Computed values

## Al(MeCp)I adsorbed on Al/Sc-terminated Al3Sc(111)
rev-vdW-DF2 results
remark: this method missed its lab check; an adsorbate has partly split
formation energy relative to Al(s), CH4(g), HI(g) and H2(g): 3.65 eV

## mono-H-terminated Si(111), one H per top-layer Si, etch step (*Si)3SiF + HCl(g) → (*Si)2SiClF + *SiH (HCl breaking the Si-Si back bond), 1.15 nm² cell
r2SCAN+rVV10 results
remark: this method missed its lab check on barriers
activation energy E_a, referenced to the adsorbed state: 1.74 eV
ΔE_TS (relative to the separated reactants): 1.54 eV
reverse reaction barrier: 1.73 eV

## pristine molybdenum (110) substrate, W atom (in Cl4W; bonded to 4 Cl, and to 3 Mo of the surface) of the adsorbed product of the step WCl5 → WCl4* + Cl*, coverage 0.89 per nm²
RPBE ΔSCF on r2SCAN+rVV10 geometries results
remark: its lab check passed, but had no case like this; its calibration, in a metal, may not carry over; the product may have lower forms; less sure for a transition metal in a compound
W 4f7/2 core-level binding energy relative to E_F (calibrated against one experimental peak): 31.57 eV

## a free-standing (111) film of 10 cation layers cut from polar orthorhombic (Pca21) ZrO2, polar axis c, with 1 × (OH⁻ added on the positive face and H⁺ added on the negative face) per 46 Å² cell
r2SCAN on r2SCAN+rVV10 geometries results
remark: not checked against measurements; sensitive to the arrangement of H
vacuum level of the positively polarized surface relative to the negatively polarized surface: 0.62 eV

## bare Ru(0001) versus amorphous Si3N4 with 4.3 NH2 and 4.3 NH per nm², initial uptake of bis(2,4-dimethylpentadienyl)ruthenium with no inhibitor, precursor at 10 Pa
transition-state theory on rev-vdW-DF2//r2SCAN+rVV10 (no better than guessing on published processes) results
remark: this method missed its lab check on sticking probabilities; first steps on ideal surfaces, not a film's selectivity; one patch of a glass that a learned potential made; the slab has a lower form; this approach missed its lab check on selectivity; uptake on Ru(0001) may be too high
log10 of the ratio of the uptake rate on Ru(0001) to that on Si3N4 at 150 °C: 13.0
log10 of the ratio of the uptake rate on Ru(0001) to that on Si3N4 at 250 °C: 10.3
log10 of the ratio of the uptake rate on Ru(0001) to that on Si3N4 at 350 °C: 9.2

## amorphous multicomponent oxide with In, Ga and Zn cations in a mole ratio of 2:1:1, Ga atom (neighbours O at 1.84, 1.86 and 1.94 Å; H at 1.58 Å; nearest metal Zn at 2.85 Å; 1.58 Å from the defect) at an O vacancy holding two H (charge 0; as two H on metals; the missing O was bonded to 1 In, 1 Ga and 1 Zn; nearest metals Zn at 1.5 Å, Ga at 2.0 Å, In at 2.2 Å, Ga at 2.8 Å and Zn at 3.7 Å)
HSE06 on r2SCAN geometries results
remark: such values missed their lab check; a learned potential made the glass; the sign means little, as η is near 1
gallium-71 quadrupolar coupling C_Q: -21.3 MHz
electric field gradient asymmetry parameter: 0.93

## gaseous IrF2(NH2), name: amidodifluoroiridium
PBE0-D3(BJ)//ωB97X-D3(BJ) results
ΔE_elec(triplet − singlet): 0.15 eV

## bare Ag(111) following iodine adsorption, 10.4 × 10¹⁴ cm⁻² I added, 0.86 nm² cell
r2SCAN+rVV10 results
remark: a rebuilt layer, which a real surface needn't reach; from a provisional projection
bond-averaged I-Ag ICOHP for added I atoms with Ag coordination number 4: -0.67 eV
mean ICOBI per I–Ag bond, added I with 4 Ag neighbours: 0.12

## 2H-molybdenum disulphide, B_S center
HSE06 results
minimum B–Mo interatomic distance in charge state 0: 2.08 angstrom
displacement of B from the lattice site in charge state 0: 0.62 angstrom

## clean TiN(100), reaction Ru(dmbd)(CO)3 → Ru(dmbd)(CO)2* + CO* (Ru(dmbd)(CO)3 = tricarbonyl(2,3-dimethylbutadiene)ruthenium) at a full inhibitor layer of butanal (bound by butanal → C4H7O* + ½ H2; 5.6 per nm²), less one molecule per cell,, 1.78 nm² cell
r2SCAN+rVV10 results
remark: not checked against measurements; a spectator ligand has slipped on or left its metal; a structure isn't fully relaxed
reaction energy before product desorption, relative to the separated reactants: 1.13 eV

## monoclinic hafnia, Ru_i center
DD-RSH-CAM results
remark: a lower state may be missing; less sure for a partly filled d or f shell; this method missed its lab check
ε(+1/0) − E_v: 4.71 eV
E_c − ε(+1/0): 2.07 eV
ε(0/−2) − E_v: 5.78 eV
E_c − ε(0/−2): 1.00 eV

## scission of CHC* into C2* and H* on the (011) face of PtSi terminated by Si (axes b < a < c)
r2SCAN+rVV10//rev-vdW-DF2 results
remark: the same calculation in rev-vdW-DF2 missed its lab check
forward barrier E_a,fwd, referenced to the adsorbed reactant: 1.98 eV